compound  functional  valence band lineup (film measured from the substrate) [eV]  conduction band lineup (film measured from the substrate) [eV]
rock-salt KF(100) with a tetragonal WO$_3$(001) overlayer  r2SCAN+rVV10 with HSE06 band edges  -0.817  -7.55